Simulation summary

We ran DFT (r2SCAN) on Ag_Zn in LN-type zinc metatitanate (25% Ag-doped) and found that its total spin moment ms of the cell is 1 μ_B and its maximum local spin moment is 0.412 μ_B.
We ran DFT (PBEsol) on Pb_Tl (site 1 of 2) in TlK (space group #194) (substituted fraction x = 1/16) (remark: doubtful: the moment doesn't fit the electron count, so bands are partly filled on this k-mesh) and found that its total spin moment ms of the cell is 0.575 μ_B and its maximum local spin moment is 0.044 μ_B.
We ran BEEF-vdW on V_Te^{0} in CuTa4Te4Se4 (space group #119) (pure-element reservoirs, 26-atom supercell) (remark: doubtful: it includes the strain energy of another functional's geometry) and found that its defect formation energy is 1.9 eV.
When Ag_Zn in kesterite-type CZGeS (substituted fraction x = 1/4) is calculated with rev-vdW-DF2, the calculated maximum gap around the Fermi energy is 0.558 eV and the calculated gap between the highest occupied and lowest unoccupied levels is 0.000 eV. Experimentally, undoped Cu2ZnGeS4 (kesterite, I-4) has an optical gap of 1.85 eV (powder, 298 K, direct-transition Tauc plot, synthesized with 5% sulfur excess, diffuse reflectance).
When BiInMg (space group #62) is calculated with DFT (r2SCAN), the frequency of the lowest Γ-point optical mode (negative values denote imaginary frequencies) is 25.92 cm^-1.
When the (010) surface plane of HgCd2O3 (space group #44) (5.4 Å thick film) is calculated with hybrid DFT (HSE06) (remark: doubtful: it includes the strain energy of another functional's geometry), the γ_surf is 0.8 J m-2.
We ran optPBE-vdW on Au3AgZn4 (space group R-3m) and found that its mean density of states in a window of roughly ±0.2 eV centred on EF is 0.241 states/eV per atom.
When a slab model of the (001) surface of Rh (elemental rhodium) (around 9 angstroms thick, outermost rhodium swapped out for platinum) is calculated with DFT-LDA, the calculated Eg is 0.0 eV.
When CuPdSrAsSb (space group #129) is calculated with DFT (r2SCAN), the average volume per atom is 21 Å3/atom.
When In_Rh in Rh3W (space group #194) (substituted fraction x = 1/18) is calculated with DFT (PBEsol), the ΔE_sub is 1.2 eV.
We ran MACE-MPA-0 (machine-learned potential) on Au_Bi^{0} in Bi2AuTe (space group #166) (pure-element reservoirs, 28-atom supercell) and found that its defect formation energy is 0.6 eV.
We ran DFT (r2SCAN) on the (110) surface of half-Heusler MgCuSb (space group F-43m) (8.7 Å film) and found that its mean density of states in a window of roughly ±0.2 eV centred on EF is 0.099 states/eV per atom.
When the (010) surface plane of MnAg3F7 (space group #8) (7.1 Å thick film) is calculated with PBEsol+DMFT, the largest screened d-shell local moment in the paramagnetic phase is 2.958 μ_B and the largest instantaneous d-shell magnetic moment is 3.080 μ_B.
We ran DFT (PBEsol) on Mo substituting for V in Cd2InVAs4 (space group I-4) (1 in 4) and found that its mean density of states in a window of roughly ±0.4 eV centred on EF is 0.295 states/eV per atom.
We ran DFT (r2SCAN) on Si substituting for C in MgSc2CSb (space group P2/m) (1 in 6) and found that its ΔE_sub is 2.3 eV.
We ran MACE-MPA-0 (machine-learned potential) on the (110) surface plane of Ga5FeRu4 (space group #123) (8.4 Å thick film) and found that its γ_surf is 1.4 J m-2.
When the (110) surface plane of Ni2PtFeMn2 (space group #99) (5.8 Å thick film) is calculated with PET-OMat-S (machine-learned potential), the γ_surf is 1.9 J m-2.
We ran AM05 on V substituting for Ti in TiIr3 (space group P63/mmc) (1 in 6) (remark: doubtful: it includes the strain energy of another functional's geometry) and found that its ΔE_sub is 0.6 eV.
When Hf substituting for Mo in A15 Mo3Si (space group Pm-3n) (16.7% Hf) is calculated with SCAN, the mean density of states in a window of roughly ±0.4 eV centred on EF is 0.435 states/eV per atom.
We ran r2SCAN+rVV10 on the (100) surface plane of V8N (space group #136) (4.3 Å thick film) and found that its γ_surf is 3.2 J m-2.
We ran hybrid DFT (HSE06) on the (110) surface of MgYPdAg (space group F-43m) (21.6 Å film) and found that its mean density of states in a window of roughly ±0.2 eV centred on EF is 0.570 states/eV per atom.
We ran SevenNet-0 (machine-learned potential) on Zr2Sr2Sb2OF2 (space group #139) and found that its formation energy per atom is -2.2 eV atom⁻¹.
When Pd_Rh^{0} in AlPdRhZr (space group #119) (pure-element reservoirs, 32-atom supercell) is calculated with DFT (PBEsol), the defect formation energy is 0.4 eV.
We ran DFT (PBEsol) on SrAu3Si2 (space group C2/m) and found that its frequency of the lowest Γ-point optical mode (negative values denote imaginary frequencies) is 40.80 cm^-1.